Computed values

CuPbTlAs2S5 (P-1); r²SCAN; enthalpy of formation: -0.4 eV/atom
Al15Ca2Ba2 (R-3m); GGA-PBEsol; enthalpy of formation: -0.1 eV/atom
BeMg15Ge8Si8N32 (P1); r²SCANh; enthalpy of formation: -1.0 eV/atom
Ba3SbI3 (I4_132); r²SCAN+rVV10; enthalpy of formation: -1.8 eV/atom
Ir3CrCs12F28 (Immm); r²SCAN; enthalpy of formation: -2.6 eV/atom
Tl2TeO2F4 (C2/m); HSE06+D3; enthalpy of formation: -1.6 eV/atom
FeScSi (Pnma); GGA-PBEsol; enthalpy of formation: -0.7 eV/atom
CaMn5I12 (C2/m); r²SCAN+U+rVV10; enthalpy of formation: -1.0 eV/atom